{"compound": "CsPtNpO6", "space_group": "Imma", "method": "r2SCAN", "states at the Fermi level per eV per atom of its element (Pt 5d)": 0.34, "states at the Fermi level per eV per atom of its element (Np 6d)": 0.006, "states at the Fermi level per eV per atom of its element (Np 5f)": 4.68, "states at the Fermi level per eV per atom of its element (O 2p)": 0.097}